Simulation summary

In2AlAs2Sb in Imm2, #44
functional: GGA-PBEsol
a-axis lattice constant: 4.304 Å
b-axis lattice constant: 4.335 Å
unit-cell parameter c: 18.29 Å
ρ_calc: 5.140 g/cc
⟨dNN⟩: 2.600 Å
minimum nearest-neighbour distance: 2.518 Å

Ti2TaVSi4 in Pmm2, #25, Pb_V, 1 out of 4
functional: GGA-PBE
a-axis lattice constant: 3.624 Å
b-axis lattice constant: 7.432 Å
unit-cell parameter c: 4.504 Å
average distance from the dopant site to its 12 nearest neighbors: 2.965 Å
per-atom volume change ΔV/V0: 3.892 %